HSE06 run on AuAg2 in Immm, (100) surface, 8.5 Å film (remark: doubtful) finished: electron work function = 4.23 eV
MS-B86bl run on Sc2GeTe(11-20) in No. 160, 5.9 Å film finished: electron work function = 3.69 eV
HISS run on AgAuSc, film, in (110) orientation,, about 7 Å thick, with Cd for the outermost Ag finished: electron work function = 4.37 eV
LDA run on NbZrHfS6, nanosheet finished: electron work function = 5.69 eV
HSE06 run on Ag5Cu in Cm, (010) surface, 7.1 Å film finished: electron work function = 4.07 eV
SCAN+rVV10 run on WTa2Ge6(001) in No. 21, 13.4 Å film finished: electron work function = 4.40 eV
PBEsol run on YMgGe(001) in No. 139, 22.7 Å film finished: electron work function = 3.01 eV
PBEsol run on Cu6Pt(101) in No. 139, 8.0 Å film finished: electron work function = 4.70 eV